Computed values

We ran r2SCAN+rVV10 on WTeSe [Pnnm] and found that its cell volume per atom is 23 Å³/atom.

When monoclinic Co1 Hf2 Te2 [C2/m] is calculated with r2SCAN+rVV10, the cell volume per atom is 25 Å³/atom.

When monoclinic O48 Pb1 Si16 Ti7 [P2] is calculated with r2SCANh, the ΔH$_{f}$ is -3.0 eV atom⁻¹.

We ran r2SCAN on orthorhombic Al1 Be3 O7 Pb1 Sc1 [Cmc2$_{1}$] and found that its ΔH$_{f}$ is -2.9 eV atom⁻¹.

We ran r2SCAN+rVV10 on tetragonal Rb1 Sc1 Te2 [I4/mcm] and found that its cell volume per atom is 37 Å³/atom.

When monoclinic O16 Sn3 V4 [C2/m] (gap: HSE06, wavelength: 589, thickness: 500) is calculated with r2SCAN with independent particles and HSE06's gap, at long wavelengths, the static refractive index in the independent-particle approximation is 2.00 and the zero-frequency birefringence at the independent-particle level is 0.077.

We ran r2SCAN on orthorhombic Hf1 N10 Ta5 [Amm2] and found that its density ρ is 9.75 g/cc, its energy relative to competing phases is 84 meV/atom, its cohesive energy is 7.13 eV atom⁻¹ and its electronic DOS g(E$_{F}$) is 0.41 per eV per atom.

We ran r2SCAN+U+rVV10 on orthorhombic Cr3 Fe2 O12 [Pbcn] and found that its maximum local magnetic moment is 3.96 μ_B, its magnetization is 0.00 T and its energy of the lowest non-ferromagnetic order relative to the ferromagnetic state is -9 meV per magnetic atom.

We ran r2SCAN on hexagonal Ga1 N1 Ta2 [P6$_{3}$/mmc] and found that its shear modulus is 110 GPa and its elastic modulus is 286 GPa.

When the (01-1) surface of KHg4InGa4Se6S6 [P1] is calculated with r2SCAN, the surface energy is 0.3 J/m^2.

When monoclinic rubidium calcium tantalate [P2$_{1}$/c] is calculated with HSE06, the computed direct band gap is 4.27 eV.

We ran r2SCAN on a (111) slab of cubic Mg1 Nb1 Rh1 Zn1 [F-43m] (remark: may be polar) and found that its surface energy is 2.0 J/m^2.

When rhombohedral Hg1 In14 Se14 [R3] is calculated with r2SCAN+rVV10, the magnetic moment per atom is 0.0 μB per atom.

When triclinic Cu2 O7 W2 [P-1] is calculated with r2SCAN, the density ρ is 6.79 g/cc, the energy relative to competing phases is 91 meV/atom and the cohesive energy is 5.70 eV atom⁻¹.

When a (010) slab of orthorhombic Ag5 Cu1 Pt3 [Cmcm] is calculated with r2SCAN+rVV10, the surface energy is 1.5 J/m^2.

When a $\mathrm{V_{Ga}}^{0}$ center in cubic Ga1 Rh1 Sc2 [Fm-3m] (at the Ga-rich extreme) is calculated with r2SCAN, the defect formation energy is 1.4 eV.

When hexagonal Laves phase zirconium dialuminide is calculated with r2SCAN, the K$_{0}$ is 122 GPa.

We ran optB86b-vdW on orthorhombic F2 Ga3 O6 Sb1 [Cmmm] and found that its cell volume per atom is 11 Å³/atom.

When a (112) slab of tetragonal pentamolybdenum trisilicide [I4/mcm] is calculated with r2SCAN, the work function is 4.2 eV.

We ran PBEsol on triclinic Cr1 O14 Zn13 [P1] and found that its maximum local magnetic moment is 2.51 μ_B, its magnetization is 0.00 T, its magnitude of the spin polarisation of the Fermi-level density of states is 0.00 % and its energy of the lowest non-ferromagnetic order relative to the ferromagnetic state is -7 meV per magnetic atom.

When tetragonal Al2 As4 Mg3 [P-42m] is calculated with HSE06, the computed E$_{g}$ is 0.9 eV.

When the (001) surface of V2P [Pnma] is calculated with r2SCAN, the surface energy is 2.3 J/m^2.

We ran r2SCAN on rhombohedral B6 K2 Ni9 [R-3c] and found that its density ρ is 5.64 g/cc, its energy relative to competing phases is 109 meV/atom, its cohesive energy is 4.89 eV atom⁻¹ and its electronic DOS g(E$_{F}$) is 0.44 per eV per atom.

When triclinic Ge3 Nb8 Si1 Te16 [P-1] is calculated with r2SCAN+rVV10, the ΔH$_{f}$ is -0.6 eV atom⁻¹.